Formula; Space group; Theory; Remark; Mixing enthalpy with respect to Pmm2 MgSn5O6 and Pmm2 MgGe5O6 [meV atom⁻¹]
SnMgGe4O6; Pmm2, orthorhombic; r2SCAN+rVV10; doubtful: the cell and its end members may not have kept one structure; -0.763